First-principles data

Sc2HfInC (P4/mmm); r2SCAN meta-GGA; bulk modulus: 120 GPa
Zn(H2PO2)2 (Pmma); r²SCAN+rVV10; bulk modulus: 33 GPa
CsH2Br3 (C2/c); r²SCAN+rVV10; bulk modulus: 11 GPa
SrLa2InN (P4/mmm); r²SCAN+rVV10; bulk modulus: 62 GPa
Li4SrN2 (I41/amd); r2SCAN meta-GGA; bulk modulus: 57 GPa
La4Cu (I4/m); r2SCAN meta-GGA; bulk modulus: 30 GPa
Cs2PdBi2 (Cmcm); r²SCAN+rVV10; bulk modulus: 17 GPa
Ca2Pd2As (Immm); r2SCAN meta-GGA; bulk modulus: 78 GPa